1. BaLaS2F (P4/nmm, #129), (100) surface plane, 4.2 Å slab: DFT-r2SCAN ⟨dNN⟩ 2.616 Å, film thickness measured between the outermost atomic centers 3.688 Å, min. internuclear distance 2.562 Å
2. sodium manganese oxide NaMn3O6 (C2/m, #12), (100) surface plane, 9.4 Å slab: DFT-PBEsol ⟨dNN⟩ 1.888 Å, film thickness measured between the outermost atomic centers 9.440 Å, min. internuclear distance 1.748 Å
3. NpOs2Si2 (I4/mmm), (100) surface, 6.2 Å film: DFT-PBEsol ⟨dNN⟩ 2.498 Å, film thickness measured between the outermost atomic centers 4.305 Å, min. internuclear distance 2.293 Å
4. palladium nickel telluride Pd2NiTe4 (C2/m, #12), (010) surface plane, 10.2 Å slab: DFT-r2SCAN ⟨dNN⟩ 2.591 Å, film thickness measured between the outermost atomic centers 8.373 Å, min. internuclear distance 2.457 Å
5. MgSc2Au2 intermetallic (P4/mbm, #127), (100) surface plane, 15.3 Å slab: DFT-r2SCAN ⟨dNN⟩ 2.785 Å, film thickness measured between the outermost atomic centers 13.72 Å, min. internuclear distance 2.734 Å
6. ilmenite-type MgGeO3 (R-3), (10-11) surface, 16.4 Å film: DFT-HSE06 ⟨dNN⟩ 1.866 Å, film thickness measured between the outermost atomic centers 15.86 Å, min. internuclear distance 1.725 Å
7. SrYSe2F (P4/nmm), (101) surface, 7.8 Å film: DFT-HSE06 ⟨dNN⟩ 2.592 Å, film thickness measured between the outermost atomic centers 6.513 Å, min. internuclear distance 2.328 Å
8. Sc2Zn3Al intermetallic (P6_3/mmc, #194), (10-10) surface plane, 13.6 Å slab: DFT-r2SCAN ⟨dNN⟩ 2.700 Å, film thickness measured between the outermost atomic centers 12.47 Å, min. internuclear distance 2.464 Å
9. RbCuFCl2 (I4/mcm, #140), (100) surface plane, 3.6 Å slab: DFT-r2SCAN ⟨dNN⟩ 2.291 Å, film thickness measured between the outermost atomic centers 2.848 Å, min. internuclear distance 1.950 Å
10. TlHgInBr3Cl3 (P1, #1): DFT-r2SCAN (remark: doubtful: two programs disagree under PBEsol) ⟨dNN⟩ 2.607 Å, lattice parameter a 6.711 Å, c 7.252 Å, mean nearest-neighbour (NN) distance of chlorine for a coordination number of 2 2.715 Å
11. ZrNbAlC (P-6m2), (11-20) surface, 7.9 Å film: DFT-r2SCAN ⟨dNN⟩ 2.300 Å, film thickness measured between the outermost atomic centers 6.662 Å, min. internuclear distance 2.057 Å
12. TiNbAl intermetallic (P6_3/mmc, #194), (11-20) surface plane, 9.2 Å slab: DFT-r2SCAN ⟨dNN⟩ 2.673 Å, film thickness measured between the outermost atomic centers 7.176 Å, min. internuclear distance 2.626 Å
13. calcium ruthenium cobalt silicide CaRuCoSi2 (I-4m2, #119), (100) surface plane, 6.0 Å slab: DFT-r2SCAN ⟨dNN⟩ 2.440 Å, film thickness measured between the outermost atomic centers 4.188 Å, min. internuclear distance 2.241 Å
14. NiPS (P2_1/c, #14), (010) surface plane, 8.2 Å slab: DFT-r2SCAN ⟨dNN⟩ 2.182 Å, film thickness measured between the outermost atomic centers 6.827 Å, min. internuclear distance 2.107 Å
15. AlB2-type hafnium diboride, (10-11) surface plane, 19.2 Å slab: DFT-r2SCAN ⟨dNN⟩ 2.023 Å, film thickness measured between the outermost atomic centers 17.63 Å, min. internuclear distance 1.766 Å
16. V4Au2CN (P-3m1, #164), (10-10) surface plane, 7.6 Å slab: DFT-r2SCAN ⟨dNN⟩ 2.147 Å, film thickness measured between the outermost atomic centers 6.578 Å, min. internuclear distance 1.883 Å